Calculated properties

## Ge3 Se2 Te1 (P3m1)
HSE06+D3 results
formation energy per atom: -0.2 eV atom⁻¹

## O1 Zr3 (R-3c)
r²SCAN results
formation energy per atom: -1.5 eV atom⁻¹

## Co2 Mg1 Mn2 O8 (Imm2)
r2SCAN+U results
formation energy per atom: -1.8 eV atom⁻¹

## Al2 O4 Ra1 (P6₃22)
r²SCAN results
formation energy per atom: -3.3 eV atom⁻¹

## Y2Ge5 (Pmmn)
GGA-PBEsol results
formation energy per atom: -0.6 eV atom⁻¹

## Cd2V2O7 (C2/m)
r²SCAN results
formation energy per atom: -2.2 eV atom⁻¹

## Ca2PtZn (Amm2)
r²SCAN results
formation energy per atom: -0.7 eV atom⁻¹

## AgZn2GaSe4 (I-42m)
r2SCANh results
formation energy per atom: -0.7 eV atom⁻¹